compound & symmetry & system & theory & remark & result \\
\hline
B6Sc3Si & Imma & - & r2SCAN & - & total magnetic moment per atom 0.00 μB/atom \\
perovskite bismuth indate & Pna21 & - & r2SCAN & - & ΔHf -1.54 eV per atom \\
CaPbFeAlO5 & P212121 & - & r2SCAN+U & - & ΔHf -2.42 eV per atom \\
ErScNi & P-62m & (0001) surface, no spin & r2SCAN & - & specific surface energy 1.25 J m-2 \\
Ca2HgO4 & R-3m & - & r2SCAN & - & total magnetic moment per atom 0.00 μB/atom \\
MgNY3 & Pm-3m & - & r2SCAN+rVV10 & - & modulus of rigidity 54 GPa; elastic modulus 131 GPa \\
F7HfRh & P21/c & - & r2SCAN & - & modulus of rigidity 52 GPa; elastic modulus 128 GPa \\
Au2N2TaTi2 & P63/mmc & - & r2SCAN & - & total magnetic moment per atom 0.00 μB/atom \\
ZnSc3Ga5TiO15 & C2/m & - & an optimally tuned hybrid (PBE-based) & - & tuned short-range Fock exchange fraction α 29.7 %; spatial spread of the Wannier orbital on which the hybrid functional is tuned 0.94 Å² \\
AgCu2Se4Ta & P-42m & - & r2SCAN & - & ΔHf -0.46 eV per atom \\
AgGaS4Zn2 & I-42m & - & r2SCAN & - & calculated band gap Eg 2.02 eV \\
Ag23LiO32RuSb7 & C2 & (1 1 1) surface plane & r2SCAN & perhaps lowered by a distortion & specific surface energy 0.82 J m-2 \\
Re16CuB24 & P-3m1 & - & r2SCAN & - & atomic volume 9.9 Å^3/atom \\
As3GeInZn & Cm & (0 1 0) surface plane & r2SCAN+rVV10 & - & VBM depth below vacuum 5.09 eV \\
LiNiSn & Pmmn & (1 0 2) surface plane, without spin polarization & r2SCAN & - & specific surface energy 0.72 J m-2 \\
K2O4Ti & C2221 & - & HSE06 & - & calculated smallest direct gap 4.50 eV; density ρ 3.04 g/cm^3; energy relative to the most stable decomposition products 59 meV atom⁻¹ \\